Within DFT-HSE06, In substituting for Cu in 2H-YCuO2 (space group P63/mmc) (1 in 8) is found to have a calculated largest gap near E_F of 1.944 eV and a calculated energy gap between occupied and unoccupied states of 1.944 eV. In the lab, undoped YCuO2 (phase not stated) shows an optical gap of 3.5 eV.
Within DD-r2SCANH, LaY₃Sc₄O₁₂ (space group Pm, monoclinic) is found to have a calculated largest gap near E_F of 7.062 eV and a calculated energy gap between occupied and unoccupied states of 7.062 eV.